Calculated properties

rev-vdW-DF2 gives the band of the antisymmetric Si-O stretch of O bonded to C and Si (mixed with the O-C stretch of CH3 bonded to O; one mode per cell) at the reacting site after the step O-H* + Si(nPr)(OMe)3 → O-Si(OMe)3* + C3H8 on amorphous SiO2 surface with 4.1 OH groups per nm² (simulation cell of 1.5 nm²) (remark: not checked against measurements; one small patch, and a learned potential made the glass; the product may have lower forms) an out-of-plane IR intensity per cell of 63 km/mol.